Calculated properties

With DFT-r2SCAN, we obtain for hafnium zirconium nitride (HfZr₅N₆) (C2/m, no. 12) a Hf 5d orbital occupancy per atom of 2.3, a hafnium 5d band centre (filled states only, Fermi level at zero) of -4.89 eV, a Zr 4d orbital occupancy per atom of 2.5, a zirconium 4d band centre (filled states only, Fermi level at zero) of -4.26 eV, a N 2p orbital occupancy per atom of 4.1 and a nitrogen 2p band centre (filled states only, Fermi level at zero) of -5.44 eV.
With DFT-r2SCAN, we obtain for lanthanum nickel silicide (La₃Ni₂Si₂) (Immm, no. 71) a La 5d orbital occupancy per atom of 2.2, a lanthanum 5d band centre (filled states only, Fermi level at zero) of -2.05 eV, a La 4f orbital occupancy per atom of 0.2, a lanthanum 4f band centre (filled states only, Fermi level at zero) of -1.43 eV, a Ni 3d orbital occupancy per atom of 8.9 and a nickel 3d band centre (filled states only, Fermi level at zero) of -1.93 eV.